Computed values

B3-type ZnO with cation-site occupancies of 4.17% Li and 4.17% Y, fully relaxed, single Zn44Li2Y2O48 SQS
functional: r²SCAN+rVV10
cell volume divided by the number of cation sites: 23.70 Å^3

polar o-ZrO2 co-doped on the cation sublattice with Ge (3.12%) and Sn (3.12%), fully relaxed, single Zr30GeSnO64 SQS
functional: r²SCAN+rVV10
cell volume divided by the number of cation sites: 33.88 Å^3
mean polar off-site displacement of the anion sublattice from fluorite: 0.257 Å

planar-constrained hexagonal h-AlN with 16.7% of the cations replaced by Zn and 16.7% by Ti, lattice-matched in plane to wurtzite (0001), biaxially strained by -2%, one SQS supercell (Al32Zn8Ti8N48)
functional: r²SCAN+rVV10
cell volume divided by the number of cation sites: 19.33 Å^3
lattice constant ratio (c/a): 1.498
average in-plane normal stress, (σ1 + σ2)/2, tension positive: -42.6 GPa

Hf0.5Zr0.5O2 (polar orthorhombic Pca2₁) doped with Er on 6.25% of the cation sublattice and charge-balanced by vacancies on 1.56% of O sites, (111)-oriented film at 0% epitaxial strain, biaxial, one Hf15Zr15Er2O63 special quasirandom structure, uniform switching through the t-phase
functional: r²SCAN+rVV10
remark: 4f levels left out
volume per cation site (TS): 33.74 Å^3
calculated bandgap (at the transition state): 4.21 eV

polar orthorhombic (Pca2_1) HfO2, La on 3.12% of cation sites, Y on 3.12% of cation sites, compensating O vacancies on 1.56% of O sites, 0 GPa, one Hf30LaYO63 quasirandom supercell, spatially uniform +P to −P switching, cross-plane oxygen motion through Pbcm
functional: r²SCAN+rVV10
volume per cation site (TS): 32.87 Å^3
calculated bandgap (at the transition state): 3.94 eV

HfO2:Ce (Pca2₁, Ce on 6.25% of cation sites), biaxially strained (+3%) (001) film, single Hf30Ce2O64 SQS, coherent polarization reversal by exchange of the polar and nonpolar spacer layers
functional: r²SCAN+rVV10
volume per cation site (TS): 35.25 Å^3
calculated bandgap (at the transition state): 2.29 eV

wurtzite GaN with Ca on 8.33% of the cation sites and Si on 8.33% of the cation sites, (0001) film at -2% biaxial strain, one quasi-random Ga40Ca4Si4N48 cell, uniform polarization reversal through the layered hexagonal structure
functional: r²SCAN+rVV10
volume per cation site (TS): 23.48 Å^3
c/a ratio at the transition state: 1.756
calculated bandgap (at the transition state): 1.52 eV

HfO2 (polar orthorhombic Pca2₁) doped with Be on 3.12% of the cation sublattice and charge-balanced by vacancies on 1.56% of O sites, (111) film, 0% biaxial strain, one Hf31BeO63 SQS, lowest-barrier unconstrained switching path found, 32 f.u.
functional: r²SCAN+rVV10
volume per cation site (TS): 33.04 Å^3
calculated bandgap (at the transition state): 4.79 eV